Calculated properties

PET-OMat-S (machine-learned potential) run on PbCdSn2Te4 (space group Pmmm) finished: bulk modulus = 42 GPa